First-principles data

Calculations on an added carbon atom in amorphous W$_2$C (single supercell, most stable site, W neighbour distances 2.03, 2.07, 2.09, 2.12, 2.18 Å) with r²SCAN (remark: a learned potential made the glass) yield a vibrational frequency of C in the fixed host (lowest of three modes) of 514 cm⁻¹, a vibrational frequency of C in the fixed host (middle of three modes) of 691 cm⁻¹ and a vibrational frequency of C in the fixed host (highest of three modes) of 764 cm⁻¹.
With r²SCAN, we obtain for an added carbon atom in amorphous Ru$_{72}$B$_{28}$ (one supercell, lowest-energy site, neighbors Ru 1.96, Ru 2.02, Ru 2.03, Ru 2.06, Ru 2.26, Ru 2.37 Å) (remark: a most stable site has a host atom moved to another place, and a lower one may have been missed; a learned potential made the glass) a vibrational frequency of C in the fixed host (lowest of three modes) of 290 cm⁻¹, a vibrational frequency of C in the fixed host (middle of three modes) of 557 cm⁻¹ and a vibrational frequency of C in the fixed host (highest of three modes) of 695 cm⁻¹.
With r²SCAN, we obtain for an added carbon atom in amorphous MoN (single supercell, most stable site, Mo neighbour distances 2.02, 2.07, 2.07, 2.12, 2.16 Å) (remark: a most stable site has a host atom moved to another place, and a lower one may have been missed; a learned potential made the glass) a vibrational frequency of C in the fixed host (lowest of three modes) of 473 cm⁻¹, a vibrational frequency of C in the fixed host (middle of three modes) of 660 cm⁻¹ and a vibrational frequency of C in the fixed host (highest of three modes) of 756 cm⁻¹.